According to r2SCAN+SOC, Pt2Ir3Gd (Cmmm) has a density of electronic states g(E) within roughly 0.4 eV on either side of the Fermi level of 0.765 states/eV per atom, a maximum local spin moment of 6.752 μB and a largest magnitude of the atomic orbital moment μL of 0.010 μB.
At the DFT-HSE06 level, Sn3TaS5Te2Se (Pm) shows a density of electronic states g(E) within roughly 0.4 eV on either side of the Fermi level of 0.137 states/eV per atom.